{"formula": "(100) triclinic Tl₄HgS₂ surface", "sg": "P1̄", "case": "11.6 Å thick film", "xc": "r2SCAN+SOC", "remark": "doubtful: it includes the strain energy of another functional's geometry", "E_surf [J/m^2]": 0.2}
{"formula": "(010) monoclinic Al₄La₃Ge₂ surface", "sg": "C2/m", "case": "6.5 Å thick film", "xc": "HSE06", "E_vac − EF [eV]": 3.9}
{"formula": "tetragonal Co₂DySi₂", "sg": "I4/mmm", "xc": "HSE06", "computed band gap [eV]": 0.0}
{"formula": "monoclinic AuAsO₃", "sg": "C2/m", "case": "neutral fluorine at an interstitial site, 30 atoms per supercell", "xc": "r²SCAN", "computed gap between the highest occupied and lowest unoccupied levels [eV]": 0.000}
{"formula": "tetradymite-type Sb2SeTe2", "sg": "R-3m", "case": "Al substituting for Sb, 1 in 14", "xc": "HSE06", "remark": "doubtful: it includes the strain energy of another functional's geometry", "energy of substitution [eV]": -1.2}
{"formula": "monoclinic TiS₃", "sg": "P2₁/m", "case": "substitutional gallium on the titanium site, 1/8 substitution", "xc": "r2SCAN+D3(BJ)", "M_tot per cell [Bohr magnetons]": 1, "maximum site-projected spin moment [Bohr magnetons]": 0.127}
{"formula": "L12 Rh₃Ta", "sg": "Pm3̄m", "case": "substitutional molybdenum on the tantalum site, 1/8 substitution", "xc": "HSE06", "energy of substitution [eV]": 2.1}
{"formula": "(001) FeSi-type CrGe surface", "case": "9.4 Å thick film", "xc": "PBEsol", "remark": "doubtful", "magnetic moment [Bohr magnetons per atom]": 0.4}
{"formula": "Mg2PdAl", "sg": "P63/mmc", "case": "(0001) surface, 8.6 Å film", "xc": "rev-vdW-DF2", "remark": "doubtful: it includes the strain energy of another functional's geometry", "E_surf [J/m^2]": 0.9}
{"formula": "rhombohedral ordered PbZr₀.₅Ti₀.₅O₃", "sg": "R3m", "case": "substitutional gold on the lead site (site 2 of 2), 1/8 substitution", "xc": "r2SCAN+rVV10", "energy of substitution [eV]": 4.4}
{"formula": "hexagonal Ga₆Cu₄La", "sg": "P6̄m2", "case": "substitutional lead on the gallium site (12-fold site), 1/18 substitution", "xc": "r2SCAN-L", "remark": "doubtful: it includes the strain energy of another functional's geometry", "energy of substitution [eV]": 1.2}
{"formula": "orthorhombic Mn₄ScLuC₄", "sg": "F222", "xc": "r²SCAN", "length of lattice vector a [angstrom]": 6.203, "lattice parameter b [angstrom]": 8.092, "unit-cell edge length c [angstrom]": 8.607, "ρ [g/cc]": 7.499, "avg. NN distance rNN [angstrom]": 1.989, "avg. distance from Mn to its 4 NNs [angstrom]": 1.934}